Simulation summary

With PBEsol, we obtain for AlGaCu (Fmmm) (-1.5% (001) biaxial strain) a volume of 14 Å³/atom.